First-principles data

* a-HfO2 (6.7 OH/nm²), reaction MoO2Cl2 → MoO2Cl* + Cl* at a full inhibitor layer of acetylacetone (enol) (bound by Hacac + OH* → C5H7O2* + H2O; 3.3 per nm²), less one molecule per cell,, 10 Pa gas pressure, 1.19 nm² cell: transition-state theory on optB88-vdW//r2SCAN+rVV10 (remark: not checked against measurements; from a constrained structure, not a true saddle; one patch of a glass that a learned potential made; the inhibitors move aside, over an unknown barrier; the product can fall back, so it assumes a further step that takes 1 s; the top may be a constrained point on the way into the layer; the top of the way in, as none of the reaction's own was located; with estimated vibrations) log10(net TOF / s⁻¹) at 250 °C, without competing reactions -2.9